Calculations on Cs2LiSb in Cmcm with revTPSS (remark: doubtful) yield an orientationally averaged effective hole mass (harmonic average) of 1.727 mₑ.

Calculations on a freestanding sheet of Br6CaPb2 in C2/m, monoclinic (2 monolayers) with MS1 yield an orientationally averaged effective hole mass (harmonic average) of 2.969 mₑ.

Calculations on Mg4VO5 in I4/m with r²SCAN+D3(BJ)-ATM (remark: not the ground state; doubtful) yield an orientationally averaged effective hole mass (harmonic average) of 2.702 mₑ.

With GLLB-SC, we obtain for a sheet of HfPt2S2Se4 in C2/m (1 layer) an orientationally averaged effective hole mass (harmonic average) of 0.690 mₑ.

With rev-vdW-DF2, we obtain for SSe4TeW3 in P1, triclinic an orientationally averaged effective hole mass (harmonic average) of 0.936 mₑ and an energy relative to the composition-weighted average of W3S5Te and W3Se5Te in their Cm forms of 1.946 meV per atom.

Calculations on CaO9Sn4 in C2, monoclinic with PBEsol yield an orientationally averaged effective hole mass (harmonic average) of 3.948 mₑ.

With rVV10, we obtain for a freestanding sheet of ordered GeS0.25Se0.75 in P21/m, monoclinic (2 monolayers) an orientationally averaged effective hole mass (harmonic average) of 0.416 mₑ.

With r²SCAN+D3(BJ), we obtain for Cs2AgAuCl4F2 in Fmmm an orientationally averaged effective hole mass (harmonic average) of 0.787 mₑ.